At the r2SCAN level, Nb<sub>2</sub>FeB<sub>2</sub> [Immm] shows an ε<sub>2</sub>^inter(3 eV) of 17 and an ε<sub>2</sub>^inter(5 eV) of 12. At the r2SCAN level, SrPd<sub>2</sub>Au<sub>10</sub> [Fmmm] shows an ε<sub>2</sub>^inter(0.5 eV) of 48, an ε<sub>2</sub>^inter(0.75 eV) of 38, an ε<sub>2</sub>^inter(1 eV) of 44, an ε<sub>2</sub>^inter(1.25 eV) of 25, an ε<sub>2</sub>^inter(1.5 eV) of 18 and an ε<sub>2</sub>^inter(2 eV) of 14. At the r2SCAN+rVV10 level, RbPaPo3 [P63/mmc] shows an ε<sub>2</sub>^inter(3 eV) of 6.0 and an ε<sub>2</sub>^inter(5 eV) of 5.8. At the r2SCAN level, Sc<sub>4</sub>P<sub>3</sub>S [Cmmm] shows an ε<sub>2</sub>^inter(0.5 eV) of 2.3, an ε<sub>2</sub>^inter(0.75 eV) of 0.70, an ε<sub>2</sub>^inter(1 eV) of 1.7, an ε<sub>2</sub>^inter(1.25 eV) of 3.9, an ε<sub>2</sub>^inter(1.5 eV) of 6.8 and an ε<sub>2</sub>^inter(2 eV) of 7.8. At the r2SCAN+rVV10 level, TaNi<sub>2</sub>Te<sub>2</sub>Se [P2<sub>1</sub>/m] shows an ε<sub>2</sub>^inter(0.5 eV) of 21, an ε<sub>2</sub>^inter(0.75 eV) of 11, an ε<sub>2</sub>^inter(1 eV) of 8.1, an ε<sub>2</sub>^inter(1.25 eV) of 9.1, an ε<sub>2</sub>^inter(1.5 eV) of 9.8 and an ε<sub>2</sub>^inter(2 eV) of 12. According to r2SCAN, Y<sub>2</sub>Ir<sub>4</sub>GaGe<sub>3</sub> [P-4m2] has an ε<sub>2</sub>^inter(3 eV) of 11 and an ε<sub>2</sub>^inter(5 eV) of 7.6. At the r2SCAN level, NbNi3Al2 [P4/mmm] shows an ε<sub>2</sub>^inter(3 eV) of 13 and an ε<sub>2</sub>^inter(5 eV) of 12. According to r2SCAN, YPtAl<sub>4</sub> [Cmcm] has an ε<sub>2</sub>^inter(3 eV) of 18 and an ε<sub>2</sub>^inter(5 eV) of 7.6. At the r2SCAN level, ZrNbO<sub>4</sub> [I4<sub>1</sub>md] shows an ε<sub>2</sub>^inter(0.5 eV) of 32, an ε<sub>2</sub>^inter(0.75 eV) of 15, an ε<sub>2</sub>^inter(1 eV) of 4.8, an ε<sub>2</sub>^inter(1.25 eV) of 4.1, an ε<sub>2</sub>^inter(1.5 eV) of 1.8 and an ε<sub>2</sub>^inter(2 eV) of 1.5. According to r2SCAN, Sc4PtCu2Al [R-3m] has an ε<sub>2</sub>^inter(0.5 eV) of 49, an ε<sub>2</sub>^inter(0.75 eV) of 43, an ε<sub>2</sub>^inter(1 eV) of 28, an ε<sub>2</sub>^inter(1.25 eV) of 19, an ε<sub>2</sub>^inter(1.5 eV) of 17 and an ε<sub>2</sub>^inter(2 eV) of 13. According to r2SCAN, V<sub>6</sub>MnNi [Pm-3] has an ε<sub>2</sub>^inter(3 eV) of 19 and an ε<sub>2</sub>^inter(5 eV) of 9.7. According to r2SCAN, Sr<sub>2</sub>MgAg<sub>3</sub>As<sub>4</sub> [P-4m2] has an ε<sub>2</sub>^inter(0.5 eV) of 16, an ε<sub>2</sub>^inter(0.75 eV) of 8.3, an ε<sub>2</sub>^inter(1 eV) of 4.2, an ε<sub>2</sub>^inter(1.25 eV) of 4.0, an ε<sub>2</sub>^inter(1.5 eV) of 3.2 and an ε<sub>2</sub>^inter(2 eV) of 5.6. According to r2SCAN, CaSc<sub>2</sub>Ni<sub>3</sub> [P4/mmm] has an ε<sub>2</sub>^inter(3 eV) of 9.6 and an ε<sub>2</sub>^inter(5 eV) of 8.9. At the r2SCAN level, Ho<sub>5</sub>In<sub>3</sub> [I4/mcm] shows an ε<sub>2</sub>^inter(3 eV) of 11 and an ε<sub>2</sub>^inter(5 eV) of 6.7. At the r2SCAN+rVV10 level, wurtzite-stannite Ag<sub>2</sub>HgSnSe<sub>4</sub> shows an ε<sub>2</sub>^inter(3 eV) of 7.7 and an ε<sub>2</sub>^inter(5 eV) of 6.5. At the r2SCAN level, Ca<sub>2</sub>AgAl<sub>3</sub> [P6<sub>3</sub>/mmc] shows an ε<sub>2</sub>^inter(3 eV) of 11 and an ε<sub>2</sub>^inter(5 eV) of 5.3. At the r2SCAN level, Sc<sub>5</sub>Pd<sub>2</sub> [Cccm] shows an ε<sub>2</sub>^inter(3 eV) of 8.8 and an ε<sub>2</sub>^inter(5 eV) of 8.7. According to r2SCAN+rVV10, La<sub>4</sub>BiPS<sub>2</sub> [P2/m] has an ε<sub>2</sub>^inter(3 eV) of 7.0 and an ε<sub>2</sub>^inter(5 eV) of 7.3. At the r2SCAN level, Mg<sub>8</sub>AgAl<sub>2</sub> [Immm] shows an ε<sub>2</sub>^inter(3 eV) of 6.6 and an ε<sub>2</sub>^inter(5 eV) of 1.1. At the r2SCAN level, NbAuZnGa [Pmmm] shows an ε<sub>2</sub>^inter(0.5 eV) of 25, an ε<sub>2</sub>^inter(0.75 eV) of 23, an ε<sub>2</sub>^inter(1 eV) of 20, an ε<sub>2</sub>^inter(1.25 eV) of 16, an ε<sub>2</sub>^inter(1.5 eV) of 16 and an ε<sub>2</sub>^inter(2 eV) of 14. According to r2SCAN, YPd<sub>15</sub>In<sub>4</sub> [P4/mmm] has an ε<sub>2</sub>^inter(3 eV) of 12 and an ε<sub>2</sub>^inter(5 eV) of 6.3. According to r2SCAN, La<sub>4</sub>RhIr<sub>2</sub> [C2/m] has an ε<sub>2</sub>^inter(0.5 eV) of 26, an ε<sub>2</sub>^inter(0.75 eV) of 21, an ε<sub>2</sub>^inter(1 eV) of 23, an ε<sub>2</sub>^inter(1.25 eV) of 24, an ε<sub>2</sub>^inter(1.5 eV) of 18 and an ε<sub>2</sub>^inter(2 eV) of 15. According to r2SCAN, Ir<sub>3</sub>PtGa<sub>4</sub> [P4/mmm] has an ε<sub>2</sub>^inter(3 eV) of 12 and an ε<sub>2</sub>^inter(5 eV) of 7.5. At the r2SCAN level, YBi<sub>2</sub>O<sub>4</sub>Te [P4/mmm] shows an ε<sub>2</sub>^inter(3 eV) of 1.6 and an ε<sub>2</sub>^inter(5 eV) of 9.1. According to r2SCAN+rVV10, Ca<sub>2</sub>Y<sub>4</sub>Sb<sub>3</sub>N<sub>2</sub> [I4/mmm] has an ε<sub>2</sub>^inter(0.5 eV) of 7.6, an ε<sub>2</sub>^inter(0.75 eV) of 7.4, an ε<sub>2</sub>^inter(1 eV) of 4.2, an ε<sub>2</sub>^inter(1.25 eV) of 4.5, an ε<sub>2</sub>^inter(1.5 eV) of 4.7 and an ε<sub>2</sub>^inter(2 eV) of 6.6. At the r2SCAN+rVV10 level, ScZrTe<sub>4</sub> [P2/m] shows an ε<sub>2</sub>^inter(0.5 eV) of 21, an ε<sub>2</sub>^inter(0.75 eV) of 9.2, an ε<sub>2</sub>^inter(1 eV) of 5.2, an ε<sub>2</sub>^inter(1.25 eV) of 7.8, an ε<sub>2</sub>^inter(1.5 eV) of 12 and an ε<sub>2</sub>^inter(2 eV) of 13. According to r2SCAN, Mg<sub>4</sub>Rh<sub>7</sub>Ge<sub>6</sub> [Im-3m] has an ε<sub>2</sub>^inter(0.5 eV) of 78, an ε<sub>2</sub>^inter(0.75 eV) of 35, an ε<sub>2</sub>^inter(1 eV) of 19, an ε<sub>2</sub>^inter(1.25 eV) of 21, an ε<sub>2</sub>^inter(1.5 eV) of 23 and an ε<sub>2</sub>^inter(2 eV) of 23. At the r2SCAN level, CaLaMg2Ge2 [P-3m1] shows an ε<sub>2</sub>^inter(3 eV) of 17 and an ε<sub>2</sub>^inter(5 eV) of 7.8. According to r2SCAN, Ca<sub>2</sub>TiPt<sub>4</sub>Ge<sub>3</sub> [P-4m2] has an ε<sub>2</sub>^inter(0.5 eV) of 62, an ε<sub>2</sub>^inter(0.75 eV) of 30, an ε<sub>2</sub>^inter(1 eV) of 21, an ε<sub>2</sub>^inter(1.25 eV) of 20, an ε<sub>2</sub>^inter(1.5 eV) of 20 and an ε<sub>2</sub>^inter(2 eV) of 18. According to r2SCAN, TiNiAl [P-62m] has an ε<sub>2</sub>^inter(0.5 eV) of 20, an ε<sub>2</sub>^inter(0.75 eV) of 44, an ε<sub>2</sub>^inter(1 eV) of 38, an ε<sub>2</sub>^inter(1.25 eV) of 38, an ε<sub>2</sub>^inter(1.5 eV) of 39 and an ε<sub>2</sub>^inter(2 eV) of 26. According to r2SCAN, Sr<sub>2</sub>Pt<sub>2</sub>Sn<sub>3</sub> [C2/m] has an ε<sub>2</sub>^inter(0.5 eV) of 65, an ε<sub>2</sub>^inter(0.75 eV) of 43, an ε<sub>2</sub>^inter(1 eV) of 32, an ε<sub>2</sub>^inter(1.25 eV) of 29, an ε<sub>2</sub>^inter(1.5 eV) of 23 and an ε<sub>2</sub>^inter(2 eV) of 16. At the r2SCAN level, Ca3Pd3Ga8 [Immm] shows an ε<sub>2</sub>^inter(0.5 eV) of 50, an ε<sub>2</sub>^inter(0.75 eV) of 35, an ε<sub>2</sub>^inter(1 eV) of 32, an ε<sub>2</sub>^inter(1.25 eV) of 30, an ε<sub>2</sub>^inter(1.5 eV) of 26 and an ε<sub>2</sub>^inter(2 eV) of 23.